Q: What does DFT-r2SCAN give for Mg3ZnO4 (Pm-3m) (-4.5% uniaxial strain along [111])?
A: The lattice constant a is 4.184 Å, the volumetric mass density is 4.595 g/cm^3, the mean nearest-neighbour (NN) spacing is 2.092 Å, the shortest Zn nearest-neighbour distance is 2.092 Å, the maximum distance from Zn to its first-shell neighbors is 2.092 Å and the average Poisson strain is 0.980 %.

Task: estimate the DFT-r2SCAN result for GaAl₂BP₄ (No. 160) (+2.4% biaxial (0001) strain at constant perpendicular cell length) (remark: doubtful).
Answer: mean high-frequency relative permittivity 8.839 and polarization-averaged long-wavelength refractive index 2.973

Task: estimate the DFT-PBEsol result for monoclinic hafnium oxide (No. 14) (+1.5% [100]/[010] shear strain) (remark: without LO-TO splitting).
Answer: ω_max(Γ) 758 cm⁻¹
In experiments on unstrained HfO2 (monoclinic, P21/c), the highest zone-centre phonon is 774 cm⁻¹ (highest Raman-active mode, Raman spectroscopy).

Q: What does SCAN+rVV10 give for MgSnPbTe₃ (No. 44)?
A: The mean atomic volume is 30.7 Å³ per atom.

Q: What does DFT-r2SCAN give for Zr₅Zn (No. 189) (+0.75% [1-100]/[11-20] shear strain)?
A: The density of states within about 0.2 eV of the Fermi energy is 0.848 states/eV per atom, the strain energy per atom is 0.182 meV atom⁻¹ and the σ_shear is 0.354 GPa.

Q: What does r2SCAN+SOC give for trigonal barium disilicide (+5.4% [0001]/[1-100] shear strain)?
A: The calculated VBM–CBM gap is 0.00 eV.
Experimentally, unstrained BaSi2 (orthorhombic, BaSi2 type, Pnma) has a band gap of 1.3 eV (300 K, indirect; one of two listed values).

Task: estimate the DFT-HSE06 result for Pd₄Au (No. 71) ((010) in-plane biaxial strain of +1%).
Answer: calculated VBM–CBM gap 0.00 eV

Q: What does DFT-PBEsol give for InSbTe2 (P4/mmm)?
A: The calculated VBM–CBM gap is 0.00 eV.

Task: estimate the AM05 result for IrInS (Pmn21).
Answer: mean atomic volume 18.0 Å³ per atom

Q: What does r2SCAN+D3(BJ) give for Hf3Se4Te2 (C2/m) (-3% biaxial strain in the (100) plane)?
A: The mean atomic volume is 26.7 Å³ per atom.

Task: estimate the MACE-MPA-0 (machine-learned potential) result for ordered Al₀.₂₅In₀.₇₅P₀.₂₅As₀.₂₅Sb₀.₅ (No. 8).
Answer: ΔHf -0.20 eV per atom

Q: What does MACE-MPA-0 (machine-learned potential) give for Ni₇Cu (No. 225)?
A: The ΔHf is 0.02 eV per atom.